Task: estimate the rev-vdW-DF2 result for RuO(PhEt) adsorbed on Ru(10-15) (PhEt: ethylbenzene).
Answer: shortest bond from adsorbate Ru to surface Ru 2.44 Å, minimum adsorbate–surface C–Ru distance 2.15 Å, minimum adsorbate–surface O–Ru distance 1.99 Å, largest C-C bond length inside the adsorbate 1.53 Å, longest Ru-C bond length in the adsorbate 2.27 Å and length of the Ru–O bond in the adsorbed state 1.98 Å